Simulation summary

* [Bi(H<sub>3</sub>SiO<sub>4</sub>)(OH)(H<sub>2</sub>O)<sub>5</sub>]⁺(aq), distorted pentagonal bipyramidal, singlet, ligand bound by 1 O, protonated at O ×3; ligand, in any protonation state: silicate: ωB97M-V/SMD//B3LYP-D4 with no outer waters intrinsic atomic orbital charge on Bi 1.75 e, intrinsic atomic orbital charge on the H3SiO4 ligand -0.57 e, mean intrinsic atomic orbital charge per water ligand 0.08 e, intrinsic atomic orbital charge on the hydroxide ligand -0.57 e, intrinsic atomic orbital charge on the most positive H 0.429 e